Computed values

H (hydrogen) (No. 194) by r²SCAN+rVV10 => band-gap shift per unit pressure -4497 meV/GPa, calculated V(dE_g/dV) 2.80 eV, calculated direct band gap deformation potential ∂Eg,dir/∂ln V 2.16 eV, hydrostatic bulk modulus 0.6 GPa; vs measured: H2 (solid, P63/mmc): bulk modulus 0.2 GPa (measurement temperature between 1 and 300 K)
YRhSn (No. 62) by r2SCAN meta-GGA => per-atom electron population of the occupied Sn(5p) states 2.9, barycentre of the filled part of the Sn 5p band referenced to the Fermi energy -2.93 eV
ScAg3 (No. 59) by r2SCAN meta-GGA => nearest-neighbour Ag–Ag distance 2.89 Å, closest Sc–Ag contact distance 2.90 Å
Ag4P3Se4 (P-1) by r2SCAN meta-GGA => stiffness coefficient c11 56.6 GPa, stiffness coefficient c12 14.6 GPa, stiffness coefficient c13 17.9 GPa, stiffness coefficient c22 48.7 GPa, stiffness coefficient c23 26.3 GPa, stiffness coefficient c33 59.8 GPa
melilite-type SrGdAl3O7 (No. 35) by r2SCAN meta-GGA => average atomic basin volume of strontium from Bader analysis 16.9 Å3, average atomic basin volume of gadolinium from Bader analysis 15.0 Å3, average atomic basin volume of aluminum from Bader analysis 3.5 Å3, average atomic basin volume of oxygen from Bader analysis 16.4 Å3
SrCaV(PO4)2 (No. 2) by r²SCAN+U => stiffness coefficient c24 -8.2 GPa, stiffness coefficient c25 2.2 GPa, stiffness coefficient c26 6.7 GPa, stiffness coefficient c34 6.0 GPa, stiffness coefficient c35 4.9 GPa, stiffness coefficient c36 2.7 GPa
Ta2Cr (Cmcm) by r2SCAN meta-GGA => mean atomic volume 15.8 Å3/atom
Ti2V3Al2 (C2/m) by r2SCAN meta-GGA => net spin moment 0.00 μ_B/atom
La2Pd3Si2 (No. 12) by r2SCAN meta-GGA => spectral reflectance R(λ) at 450 nm 47 %, spectral reflectance R(λ) at 550 nm 48 %, spectral reflectance R(λ) at 633 nm 53 %, spectral reflectance R(λ) at 650 nm 54 %
MgZnNiMnTi4O12 (No. 1) by r²SCAN+U => net spin moment 0.00 μ_B/atom
Yb3TaO6 (No. 12) by HSE06 hybrid DFT => calculated direct band gap 0.96 eV
Ta9W (No. 11) by r2SCAN meta-GGA => per-atom electron population of the occupied Ta(5d) states 4.0, barycentre of the filled part of the Ta 5d band referenced to the Fermi energy -1.79 eV, per-atom electron population of the occupied W(5d) states 5.0, barycentre of the filled part of the W 5d band referenced to the Fermi energy -1.99 eV
Sr2Pd4Sn3Bi (P-4m2) by r2SCAN meta-GGA => imaginary part of the interband dielectric function at 0.5 eV 57, imaginary part of the interband dielectric function at 0.75 eV 50, imaginary part of the interband dielectric function at 1 eV 42, imaginary part of the interband dielectric function at 1.25 eV 24, imaginary part of the interband dielectric function at 1.5 eV 14, imaginary part of the interband dielectric function at 2 eV 8.1
Sr3Sb2O (No. 63), 121Sb Mössbauer spectroscopy by r²SCAN+rVV10 => average isomer shift relative to InSb -0.21 mm/s
RbLiNbF6 (No. 163) by r2SCAN meta-GGA => DOS effective mass md* of the conduction band 23 m₀, effective density of states for electrons at T = 300 K 2.8e+21 cm^-3, energy of the next same-spin conduction band above the lowest conduction band 0.00 eV, separation between the spin-up and spin-down conduction band minima 0.45 eV, hole density-of-states effective mass 28 m₀, Nv at 300 K 3.8e+21 cm^-3
YNiGa2Al2 (No. 63) by r2SCAN meta-GGA => DOS at the Fermi level 0.31 per eV per atom
CaPdGa6 (No. 123) by r2SCAN meta-GGA => imaginary part of the interband dielectric function at 3 eV 16, imaginary part of the interband dielectric function at 5 eV 5.3
KCaBeCl5 (No. 15) by r²SCAN with spin–orbit coupling => spin splitting of the valence band 0.00 meV, linear-in-k valence-band spin-splitting parameter 0.00 eV Å, conduction-electron spin splitting 0.00 meV, conduction-band spin-splitting coefficient α 0.00 eV Å
Zr3Rh3Zn2 (No. 193) by r2SCAN meta-GGA => average atomic basin volume of zirconium from Bader analysis 15.5 Å3, average atomic basin volume of rhodium from Bader analysis 21.5 Å3, average atomic basin volume of zinc from Bader analysis 13.0 Å3
C14H18Br2I2N2 (P-1) by r²SCAN+rVV10 => B/G 2.10, longitudinal elastic wave velocity (vl) 2.68 km/s, shear-wave speed cs 1.45 km/s, average sound speed v_avg 1.62 km/s, Debye temperature 211 K, glass limit of κ_lat 0.60 W/m-K
FeCo3Ir4 (No. 139), 193Ir Mössbauer spectroscopy by r2SCAN meta-GGA => iridium isomer shift referenced to metallic iridium 0.62 mm/s
Ti4Zn3In (No. 123) by r2SCAN meta-GGA => calculated bandgap 0.00 eV
Ba2MgAg3In4 (No. 115) by r2SCAN meta-GGA => ħω_p (intraband, unscreened) 4.58 eV, smallest principal Drude plasma energy ħω_p 3.64 eV, position of the lowest plasmon resonance 9.60 eV, localised surface plasmon Q factor (−ε1/ε2) for 633 nm light 1.0, fraction of incident sunlight absorbed by an opaque specimen 34 %, VLT (10 nm film) 43 %
RbOsF8 (No. 129) by r2SCAN meta-GGA => magnitude of ms(Os) with SOC 0.46 μB